crystal; symmetry; theory; result
LiPb₂SbTe₄; P2/m; r²SCAN+rVV10; "electrons per atom (filled shells, Pb 6s) 1.9; band centre from the valence band top (filled shells, Pb 6s) -7.87 eV; electrons per atom (filled shells, Pb 6p) 1.8; electrons per atom (filled shells, Sb 5s) 1.9; band centre from the valence band top (filled shells, Sb 5s) -9.13 eV; electrons per atom (filled shells, Sb 5p) 2.7"
Ba2NbN3; C2/c; r²SCAN+SOC; "valence spin splitting 0.00 meV; valence spin splitting coefficient α 0.00 eV Å; conduction spin splitting 0.00 meV; conduction spin splitting coefficient α 0.00 eV Å"
Y₅Si₂Sb₂; Cmce; r²SCAN+rVV10; "states at the Fermi level per eV per atom of its element (Y 4d) 1.11; states at the Fermi level per eV per atom of its element (Si 3p) 0.090; states at the Fermi level per eV per atom of its element (Sb 5s) 0.010; states at the Fermi level per eV per atom of its element (Sb 5p) 0.072"
TcO(SO₄); C2/c; DFT (r2SCAN); volume 12.3 Å³ per atom